First-principles data

ZB gallium arsenide, iridium-on-gallium substitution, charge +1, spin 1/2, about C3v symmetry, nucleus: As with 4 Ga at 2.45 to 2.46 Å, 6.22 Å from the atom with the most spin, mean of 3 alike by r2SCAN on HSE06 geometries (remark: sensitive to the k-mesh; rough, as it's sensitive to the k-mesh) -> ⁷⁵As nuclear quadrupole coupling constant 11.2 MHz